Simulation summary

Calculations on Cr₆GaBi [P-6m2, No. 187] with DFT (PBE) yield a DOS near E_F (about ±0.2 eV) of 1.109 states/eV per atom, a near-E_F spin polarization of 34.79 % and a maximum local spin moment of 0.307 Bohr magnetons.